When the (001) surface of B-Ta2O5 [C2/c] (8.1 Å film) is calculated with DFT-PBEsol, the ionization energy is 8.4 eV. When a 2D sheet of ordered Mo0.5W0.5Se2 is calculated with DFT-HSE06, the ionization energy is 5.6 eV. When a 2D sheet of Bi3SbTe3Se3 is calculated with DFT (LDA), the ionization energy is 5.4 eV. When zinc-blende Si0.5Ge0.5(110) (7.9 Å film, hydrogen-capped) is calculated with HSE06@PBE, the ionization energy is 4.9 eV.